Computed values

Zr$_{3}$Ti$_{2}$Ag (P4/mmm, tetragonal) was studied in HSE06, where its calculated E$_{g}$ equals 0.00 eV.
Within HSE12, CdPt (P4/mmm) is found to have an atomic volume of 17.0 Å3/atom.